rev-vdW-DF2 run on gaseous Pb2Br4 in the saturated vapor over solid PbBr2, chain structure, space group Pnma, 4 formula units per primitive cell (remark: this method missed its lab check on differences between like compounds; melting and decomposition are ignored; the crystal's vibrations may need more k-points; this functional's sublimation energies depend on the pseudopotentials) finished: mole fraction (at the temperature where the vapor pressure is 1 Torr) = 0.015
transition-state theory on r2SCAN+rVV10 (no better than guessing on published processes) run on clean Ru(0001) vs. amorphous SiO2 with 4.1 OH/nm², initial uptake of tricarbonyl(1,3-cyclohexadiene)ruthenium after the inhibitor aniline (100 Pa; a full layer wherever it stays), p_precursor = 10 Pa (remark: this method missed its lab check on sticking probabilities; first steps on ideal surfaces, not a film's selectivity; one patch of a glass that a learned potential made; the limits are for a further step that takes 1 s or no time; the slab has a lower form; this approach missed its lab check on selectivity; uptake on Ru(0001) is rough; uptake on SiO2 may be too low) finished: lower limit of log10 of the uptake rate on Ru(0001) over that on SiO2 (150 °C) = 4.6, lower limit of log10 of the uptake rate on Ru(0001) over that on SiO2 (250 °C) = 4.8, lower limit of log10 of the uptake rate on Ru(0001) over that on SiO2 (350 °C) = 4.9, upper limit of log10 of the uptake rate on Ru(0001) over that on SiO2 (150 °C) = 12.4, upper limit of log10 of the uptake rate on Ru(0001) over that on SiO2 (250 °C) = 13.5, upper limit of log10 of the uptake rate on Ru(0001) over that on SiO2 (350 °C) = 12.0
HISS run on Si4O5N2 on a Si(001) substrate, Si dangling bond (backed by three Si, a centre of the Pb family) with added S near the interface, z = 0.9 Å into Si, with z = 0 at interface 1 (remark: one site in one model; the site was built around H, so may be tight; a lower structure may be missing; the passivant also bonds to other atoms; includes a wider rearrangement of the stack; not checked against measurements) finished: passivation reaction energy (negative if exothermic) exchanging atoms with orthorhombic S8 (Fermi level at mid-gap of Si) = -0.82 eV, passivation reaction energy (negative if exothermic) from H2S, releasing H2 (Fermi level at mid-gap of Si) = -0.33 eV
RPBE//r2SCAN+rVV10 run on bare Ru(0001) slab, full inhibitor layer of phenylphosphonic acid (bound by PhPO3H2 → PC6H6O3* + ½ H2), 1.57 nm² surface unit cell, packing density 1.9 molecules/nm² (remark: r2SCAN+rVV10 missed its lab check on layers' densities and losses) finished: mean reaction energy per molecule = -1.11 eV, reaction energy of putting back the most weakly held molecule = -0.82 eV